Computed values

TaSnSe2 [P63/mmc, no. 194] was studied in r2SCAN+rVV10 (remark: doubtful), where its DOS within ~0.4 eV of EF equals 0.383 states/eV per atom. SrCu4Sn2 [I4/mcm, no. 140] was studied in DFT-LDA, where its DOS within ~0.4 eV of EF equals 0.289 states/eV per atom. Within DFT (PBEsol), iron on the palladium site (Fe_Pd) in ordered TiPdNiIn0.5Al0.5 [P-4m2, no. 115] (substituted fraction x = 1/8) is found to have a DOS within ~0.4 eV of EF of 0.775 states/eV per atom. Within HSE06 hybrid DFT, antimony on the selenium site (Sb_Se) in TlAuSe [C2/m, no. 12] (substituted fraction x = 1/12) is found to have a DOS within ~0.4 eV of EF of 0.093 states/eV per atom.